First-principles data

ZrNb₂CN₂ [P3m1, #156] was studied in SCAN, where its DOS within ~0.2 eV of EF equals 0.406 states/eV per atom.
Ti₃V₂N₅ [R3̄m, #166] (under an applied pressure of 10 GPa) was studied in AM05 (remark: doubtful), where its DOS within ~0.2 eV of EF equals 0.490 states/eV per atom.
molybdenum phosphide [P6̄m2, #187] (-1.2% (0001) biaxial strain) was studied in WC, where its DOS within ~0.2 eV of EF equals 0.363 states/eV per atom and its avg. Fermi velocity vF equals 6.580 10⁵ m/s.
HfTiCN [R3m, #160] was studied in r2SCAN meta-GGA, where its DOS within ~0.2 eV of EF equals 0.291 states/eV per atom and its avg. Fermi velocity vF equals 6.757 10⁵ m/s.